First-principles data

monoclinic BLi3N2 (C2/c) / r2SCAN / density 1.79 g/cm³ / cohesive energy 4.36 eV/atom; vs measured: BLi3N2 (α, tetragonal, P42212): density 1.747 g/cm³ (calculated from X-ray cell)
CaBrCl (F-43m) / PBE / density 2.47 g/cm³ / energy above competing phases 7 meV/atom / cohesive energy 3.82 eV/atom
cubic IrK2LaO6 (Fm-3m) / r2SCAN / density 5.44 g/cm³ / energy above competing phases 22 meV/atom / cohesive energy 4.81 eV/atom / states at Fermi level 0.47 per eV per atom
triclinic AlCrO7V (P-1), treated as non-magnetic / r2SCAN / density 3.16 g/cm³ / cohesive energy 5.50 eV/atom
tetragonal CoO (P4_2/mnm) / r2SCAN+U+rVV10 / density 5.02 g/cm³ / energy above competing phases 70 meV/atom; vs measured: CoO (cubic, Fm-3m): density 6.45 g/cm³ (298 K)
orthorhombic Fe2KSe3 (Cmcm) / r2SCAN+rVV10 / density 4.29 g/cm³ / energy above competing phases -25 meV/atom / cohesive energy 3.90 eV/atom
CsHgCl3 (P213) / PBE / density 2.96 g/cm³ / energy above competing phases 51 meV/atom / cohesive energy 2.23 eV/atom
tetragonal GdGe2Pt2 (I4/mmm) / r2SCAN / density 12.32 g/cm³ / energy above competing phases 95 meV/atom / cohesive energy 5.48 eV/atom / states at Fermi level 0.54 per eV per atom
TlSe-type In0.5Ga0.5Te (I4/mcm) / r2SCAN+rVV10 / density 6.12 g/cm³ / energy above competing phases 79 meV/atom / cohesive energy 3.02 eV/atom / states at Fermi level 0.05 per eV per atom
triclinic CsNaPb2Se3 (P-1) / r2SCAN+rVV10 / density 6.04 g/cm³ / cohesive energy 3.24 eV/atom
orthorhombic BaNiP2 (Cmcm) / r2SCAN / density 4.84 g/cm³ / energy above competing phases 29 meV/atom / cohesive energy 4.27 eV/atom
FeTe (Cmme) / r2SCAN+rVV10 / density 6.06 g/cm³ / energy above competing phases -25 meV/atom / cohesive energy 3.82 eV/atom; vs measured: FeTe (P4/nmm): cohesive energy 650 kJ/mol (heats of formation); FeTe (tetragonal, P4/nmm): density 6.8 g/cm³ (298 K)
hexagonal AsFe (P6_3/mmc) / r2SCAN / density 7.21 g/cm³ / energy above competing phases 50 meV/atom / cohesive energy 3.82 eV/atom / states at Fermi level 0.73 per eV per atom; vs measured: AsFe (Pnma): density 7.85 g/cm³ (300 K)
monoclinic I6TeTl2 (P2_1/c) / r2SCAN / density 5.64 g/cm³ / energy above competing phases -32 meV/atom / cohesive energy 2.00 eV/atom
monoclinic Ba2BiLuO6 (C2/m) / PBE / density 7.87 g/cm³ / energy above competing phases -80 meV/atom / cohesive energy 5.33 eV/atom
monoclinic Mn2O8V3 (C2/m) / r2SCAN+U / density 4.53 g/cm³